Simulation summary

transition-state theory on r2SCAN+rVV10 predicts that the reaction O-AlMeCl* + O3 → O-AlCl(CH2-OOOH)* (oxidant's insertion; following O-H* + AlMe2Cl → O-AlMeCl* + CH4; the grafted Al is bonded to one O and one OH of the surface) on low-cristobalite SiO$_2$(101) with 4.9 single silanol groups per square nanometre (lateral cell area of 1.63 nm²) (remark: not checked against measurements; one determinant describes ozone poorly; the saddle may be that of another motion) has a log10 of the reaction rate per free site in s⁻¹ from the gas at 1 Torr and 100 °C of 1.0, a log10 of the reaction rate per free site in s⁻¹ from the gas at 1 Torr and 200 °C of 1.2, a log10 of the reaction rate per free site in s⁻¹ from the gas at 1 Torr and 300 °C of 1.4, a log10 of the reaction rate per free site in s⁻¹ from the gas at 1 Torr and 400 °C of 1.5, a log10 of the rate constant in s⁻¹ from the adsorbed state at 100 °C of 6.4 and a log10 of the rate constant in s⁻¹ from the adsorbed state at 200 °C of 7.7. transition-state theory on RPBE//r2SCAN+rVV10 gives the etch step Cl2(g) → Cl (on a further H) + Cl (on the site's own Ge and its neighbour Ge), with the surface's Ge-Ge (the named bond) and Ge-Ge and Ge-H parted, which frees HCl (the first reaction of Cl2 near the Ge-Ge back bond of (*Ge)(*GeH)GeCl2; once the site has reacted with 1 HCl) on Ge(110) with a full layer of H, one on each top Ge atom (A = 1.36 nm² per surface cell) (remark: r2SCAN+rVV10 missed its lab check on barriers; a lower path may exist; another bond may react more easily) a log10 of the reaction rate per free site (s⁻¹) from the gas at 1 Torr and 25 °C of -5.8, a log10 of the reaction rate per free site (s⁻¹) from the gas at 1 Torr and 250 °C of -2.1 and a log10 of the reaction rate per free site (s⁻¹) from the gas at 1 Torr and 600 °C of -0.1.